Computed values

Within LAK on r²SCAN geometries, a Zn atom (bonded to 3 O and 1 H; to 4 O without the defect; 1.93 Å from the defect) at an O vacancy holding two H (charge +2; as one H on metal and a hydroxyl; the missing O was bonded to 1 In, 1 Ga and 2 Zn; nearest metals Ga at 1.7 Å, Zn at 2.1 Å, Zn at 2.3 Å, In at 2.8 Å and Ga at 3.5 Å) in a-InGaZnO (In:Ga:Zn = 1:3:2) (remark: such values missed their lab check; a learned potential made the glass) is found to have a quadrupole coupling C_Q of ⁶⁷Zn of 41.0 MHz.

Within ωB97M-V//ωB97X-D3(BJ), the GeFCl₂ + Cl⁺ dissociation channel of isolated GeFCl₃⁺ (remark: not checked against measurements) is found to have a dissociation energy at 0 K of 5.16 eV.

Within CCSD(T)//ωB97X-D3(BJ), the gas-phase reaction e + COCl₂ → ClCO + Cl⁺ + 2e (remark: not checked against measurements) is found to have a thermochemical threshold energy at 0 K of 16.12 eV.

the gas-phase reaction Ti(MeCp)(NH2)3 → Ti(MeCp)(NH2)2 + NH2 was studied in a collision-limit estimate on r²SCAN-D4//PBE0-D3(BJ) (remark: not checked against measurements), where its log10 of an upper bound on the high-pressure rate constant in s⁻¹ (200 °C) equals -16.7, its log10 of an upper bound on the high-pressure rate constant in s⁻¹ (300 °C) equals -10.6 and its log10 of an upper bound on the high-pressure rate constant in s⁻¹ (400 °C) equals -6.4.

The reaction GeH2* → Ge* + H2(g) (elimination from an adsorbed fragment; the group's H leaves with one of its own H atoms) bridging neighbouring atoms of two dimers in one row (Si and Si) on otherwise clean Si(001)-(2×1) surface (2.36 nm² slab cell) was studied in r²SCAN+rVV10 (remark: not checked against measurements; a state with two lone dangling bonds may have a lower, spin-polarized form), where its activation barrier equals 1.74 eV and its reverse barrier (from the adsorbed products) equals 0.47 eV.

Within r²SCAN ΔSCF, the Hᵢ–C_{O} center in α-aluminium oxide (space group R3̄c, No. 167) (charge +1, atom: O with 1 C at 1.71 Å and 3 Al at 1.84 to 2.04 Å, 1.7 Å from the defect) (remark: such values missed their lab check) is found to have a core-level O 1s binding-energy shift (relative to the perfect crystal) of 1.33 eV, an initial-state part of the O 1s shift (relative to the perfect crystal) of 2.03 eV and a final-state (screening) part of the O 1s shift (relative to the perfect crystal) of -0.70 eV.

the gas-phase reaction IrF3 → IrF2 + F was studied in CCSD(T)//PBE0-D3(BJ) (remark: not checked against measurements; the program warned about an electronic state), where its bond dissociation enthalpy at 298 K equals 291.5 kJ/mol.

Within hybrid DFT (HSE06), a P_{O} center in cassiterite (tin(IV) oxide) (minimum-energy configuration at every charge state) (remark: the same atoms are lower as another defect; a doubtful state; not checked against measurements) is found to have a lowest principal value of the elastic dipole (positive if it expands the crystal) (charge +3, Fermi level at the valence band top) of 28.8 eV, a middle principal value of the elastic dipole (positive if it expands the crystal) (charge +3, Fermi level at the valence band top) of 29.9 eV and a highest principal value of the elastic dipole (positive if it expands the crystal) (charge +3, Fermi level at the valence band top) of 35.2 eV.

Within ωB97M-V//ωB97X-D3(BJ), the gas-phase dissociation SiMe3I⁺ → SiMe2I + CH3⁺ (remark: not checked against measurements) is found to have a dissociation energy at 0 K of 4.93 eV.

Within optB88-vdW//r²SCAN+rVV10, the reaction Hf(NMe2)4 → Hf(NMe2)3* + NMe2* (Hf(NMe2)4 = tetrakis(dimethylamido)hafnium) at a full inhibitor layer of butylphosphonic acid (bound by BuPO3H2 → PC4H10O3* + ½ H2; 5.9 per nm²), less one molecule per cell, on bare Mo(110) surface (lateral cell area: 1.54 nm²) (remark: not checked against measurements; a structure isn't fully relaxed; a surface atom is drawn up, over an unknown barrier; from a constrained structure, not a true saddle; the inhibitors move aside, over an unknown barrier; the reference layer relaxed to a lower form) is found to have a transition-state energy (relative to the separated reactants) of 8.56 eV, an activation barrier (from the adsorbed state) of 9.38 eV and a shift of the transition-state energy by the inhibitor (inhibited less uninhibited surface, each at its best site) of 11.32 eV.

Within a collision-limit estimate on ωB97M(2)//PBE0-D3(BJ), the gas-phase reaction Y(SiH3)Cl2 → YCl2 + SiH3 (remark: not checked against measurements) is found to have a log10 of an upper bound on the high-pressure rate constant in s⁻¹ (200 °C) of -8.5, a log10 of an upper bound on the high-pressure rate constant in s⁻¹ (300 °C) of -4.1 and a log10 of an upper bound on the high-pressure rate constant in s⁻¹ (400 °C) of -0.9.

Within harmonic transition-state theory on r²SCAN+rVV10//rev-vdW-DF2, the reaction CCC(C)O* → CCCC* + O* on Ru(10-11) (remark: the same calculation in rev-vdW-DF2 missed its lab check on barriers) is found to have a log10 of the forward rate constant in s⁻¹ (200 °C) of -0.4, a log10 of the forward rate constant in s⁻¹ (300 °C) of 1.7, a log10 of the forward rate constant in s⁻¹ (400 °C) of 3.3 and a log10 of the backward rate constant in s⁻¹ (300 °C, per site at unit coverages) of -3.6.

Within dielectric-dependent range-separated hybrid r²SCAN, selenium atom replacing molybdenum in a free-standing 2H-MoSe₂ monolayer (remark: such values missed their lab check) is found to have a transition level above valence band (+1/0) of 0.48 eV, a transition level below conduction band (+1/0) of 1.96 eV, a transition level relative to the vacuum level (+1/0) of -5.51 eV, a transition level above valence band (0/-1) of 1.50 eV, a transition level below conduction band (0/-1) of 0.93 eV and a transition level relative to the vacuum level (0/-1) of -4.48 eV.

an isolated Rh⁰–Os⁰ atom pair (lowest electronic state found, unrestricted calculation) was studied in scalar-relativistic LDA (remark: unlike r2SCAN's), where its net number of unpaired spins (0.7 Å apart) equals 3, its net number of unpaired spins (1 Å apart) equals 1 and its net number of unpaired spins (1.8 Å apart) equals 1.

polar orthorhombic Hf₀.₅Zr₀.₅O₂ (space group 29) with cation-site Sc at 18.8% and compensating O vacancies on 4.69% of the O sublattice (no applied stress, random alloy modelled by one Hf₁₃Zr₁₃Sc₆O₆₁ SQS, single-domain, axis convention: 1 the longest axis, 3 parallel to P on the fluorite-referenced branch) was studied in hybrid DFT (HSE06) (remark: not checked against measurements; the polar phase is strongly distorted; a more distorted form of the stress-free polar phase is lower; uncertain, as one strain is very soft; functionals disagree widely), where its piezoelectric constant d33 equals 5.0 pm/V.

Within a collision-limit estimate on PBE0-D3(BJ), the gas-phase reaction Mg(hmds)2 → Mg(hmds) + hmds (hmds: bis(trimethylsilyl)amido) (remark: not checked against measurements) is found to have a log10 of an upper bound on the high-pressure rate constant in s⁻¹ (200 °C) of -24.7, a log10 of an upper bound on the high-pressure rate constant in s⁻¹ (300 °C) of -16.9 and a log10 of an upper bound on the high-pressure rate constant in s⁻¹ (400 °C) of -11.4.